| compound | space group | system | method | remark | result |
|---|---|---|---|---|---|
| Al2GaInSb4 | Pm | under uniaxial strain of -1.5% in the [001] direction | PBE0@PBE | - | calculated band gap 1.35 eV |
| Sn2SrCaNb4O12 | I4/mmm | - | DFT (LDA) | - | density 6.071 g/cm³; mean distance to the nearest neighbour 2.124 Å; lattice constant a 5.649 Å; lattice constant c 15.92 Å; mean distance from the Nb site to its 6 nearest neighbours 1.996 Å |
| TaCo3Li2O8 | R-3m | under uniaxial strain of +2% in the [0001] direction | DFT-PBEsol | - | volume 9.6 Å³ per atom |
| ReW2Nb | P4mm | - | DFT-PBE | doubtful | mean Fermi velocity 4.551 10⁵ m/s |
| cubic Na3SbSe4 | I-43m | +2.4% biaxial strain in the (001) plane, other dimensions held | DFT-PBE | without LO-TO splitting | top optical phonon 240 cm⁻¹ |
| TiZrN2 | C2/m | ordered, space group R-3m | LAK | doubtful: it includes the strain energy of another functional's geometry | energy relative to the C2/m order -1.694 meV/atom |
| AgSb2Au | Cmmm | at 1.5 GPa | DFT-PBE | - | density of states within about 0.2 eV of the Fermi level 0.396 states/eV per atom; mean Fermi velocity 11.82 10⁵ m/s |
| Sr3GeSe | P3m1 | - | DFT-PBE | - | calculated smallest direct gap 0.653 eV |